At the r²SCAN+SOC level, Sc2Te3 [C2/m] shows a density of states N(E) averaged over approximately E<sub>F</sub> ± 0.2 eV of 0.046 states/eV per atom.

At the HISS level, Sn<sub>2</sub>Pt(010) surface [P2<sub>1</sub>/c] (6.6 Å thick film) shows a density of states N(E) averaged over approximately E<sub>F</sub> ± 0.2 eV of 0.410 states/eV per atom.

According to DFT-PBEsol, CaZn2GaAl [I-4m2] has a density of states N(E) averaged over approximately E<sub>F</sub> ± 0.2 eV of 0.343 states/eV per atom.

At the rev-vdW-DF2 level, the (010) surface of Mg5VRh6 [Cmmm] (19.4 Å film) shows a density of states N(E) averaged over approximately E<sub>F</sub> ± 0.2 eV of 0.463 states/eV per atom.

According to r²SCAN+SOC, InRu<sub>4</sub>Hf<sub>5</sub>(110) surface [P4/mmm] (6.7 Å thick film) has a density of states N(E) averaged over approximately E<sub>F</sub> ± 0.2 eV of 0.793 states/eV per atom.

At the DFT (LDA) level, Sn<sub>2</sub>V(0001) surface [P6<sub>4</sub>22] (4.9 Å thick film) shows a density of states N(E) averaged over approximately E<sub>F</sub> ± 0.2 eV of 1.103 states/eV per atom, a spin polarization near the Fermi level of 42.30 % and a largest atomic spin magnetic moment of 2.898 μ_B.

At the DFT (r2SCAN) level, Al<sub>2</sub>Ga<sub>2</sub>N<sub>3</sub>P [R3m] shows a density of states N(E) averaged over approximately E<sub>F</sub> ± 0.2 eV of 0.076 states/eV per atom.

According to hybrid DFT (HSE06), the (100) surface of Nb2WSi2 [P4/mbm] (13.1 Å film) has a density of states N(E) averaged over approximately E<sub>F</sub> ± 0.2 eV of 0.333 states/eV per atom.

According to DFT-PBEsol, MoW<sub>8</sub>Nb<sub>2</sub>(001) surface [C2/m] (13.7 Å thick film) has a density of states N(E) averaged over approximately E<sub>F</sub> ± 0.2 eV of 0.747 states/eV per atom.

According to WC, PbO<sub>2</sub>(100) surface [Pnma] (16.3 Å thick film) has a density of states N(E) averaged over approximately E<sub>F</sub> ± 0.2 eV of 0.243 states/eV per atom.

According to DFT (r2SCAN), the (111) surface of L12 PuPd3 [Pm-3m] (4.7 Å film) has a density of states N(E) averaged over approximately E<sub>F</sub> ± 0.2 eV of 3.628 states/eV per atom.

At the DFT (r2SCAN) level, the (100) surface of TiNi4Cu3 [I4/mmm] (7.3 Å film) shows a density of states N(E) averaged over approximately E<sub>F</sub> ± 0.2 eV of 0.555 states/eV per atom.

According to DFT-PBEsol, AlAgY [P-6m2] has a density of states N(E) averaged over approximately E<sub>F</sub> ± 0.2 eV of 0.574 states/eV per atom, a Hill shear modulus of 46.21 GPa, a polycrystalline Young's modulus (Hill) of 116.6 GPa, an elastic modulus C<sub>11</sub> of 165.1 GPa, an elastic modulus C<sub>12</sub> of 59.88 GPa and an elastic modulus C<sub>13</sub> of 49.37 GPa.

At the DFT-PBEsol level, the (010) surface of Ag5Cu4 [Fmm2] (5.9 Å film) shows a density of states N(E) averaged over approximately E<sub>F</sub> ± 0.2 eV of 0.357 states/eV per atom.

According to PBEsol+SOC, CoLaGeN [P4/nmm] has a density of states N(E) averaged over approximately E<sub>F</sub> ± 0.2 eV of 0.501 states/eV per atom.

According to hybrid DFT (HSE06), Zn<sub>4</sub>Sr<sub>2</sub>Ba(100) surface [Immm] (6.6 Å thick film) has a density of states N(E) averaged over approximately E<sub>F</sub> ± 0.2 eV of 0.680 states/eV per atom.

At the DFT-PBEsol level, In<sub>4</sub>AuTi<sub>5</sub>(110) surface [P4/mmm] (8.3 Å thick film) shows a density of states N(E) averaged over approximately E<sub>F</sub> ± 0.2 eV of 1.258 states/eV per atom.

According to DFT (LDA), MnTiSc<sub>2</sub>Si<sub>2</sub>(001) surface [P-4m2] (14.1 Å thick film) has a density of states N(E) averaged over approximately E<sub>F</sub> ± 0.2 eV of 0.876 states/eV per atom, a spin polarization near the Fermi level of -2.19 % and a largest atomic spin magnetic moment of 2.051 μ_B.

At the vdW-DF-C09 level, ScGeO(100) surface [P4/nmm] (3.7 Å thick film) (remark: doubtful) shows a density of states N(E) averaged over approximately E<sub>F</sub> ± 0.2 eV of 0.490 states/eV per atom.

According to HISS, Mo<sub>4</sub>Ta<sub>3</sub>(0001) surface [R-3m] (6.5 Å thick film) has a density of states N(E) averaged over approximately E<sub>F</sub> ± 0.2 eV of 0.890 states/eV per atom.

At the hybrid DFT (HSE06) level, face-centered cubic Pt(311) surface (9.5 Å thick film) shows a density of states N(E) averaged over approximately E<sub>F</sub> ± 0.2 eV of 1.069 states/eV per atom.

According to optB86b-vdW, a (110) film of SrLaAgIn (about 8 Å thick) has a density of states N(E) averaged over approximately E<sub>F</sub> ± 0.2 eV of 0.854 states/eV per atom.

According to DFT-PBEsol, AgRu<sub>2</sub>Y<sub>4</sub>(10-11) surface [R-3m] (8.2 Å thick film) has a density of states N(E) averaged over approximately E<sub>F</sub> ± 0.2 eV of 0.919 states/eV per atom.

At the hybrid DFT (HSE06) level, the (100) surface of Pd8As2P [C2/m] (6.7 Å film) shows a density of states N(E) averaged over approximately E<sub>F</sub> ± 0.2 eV of 0.301 states/eV per atom.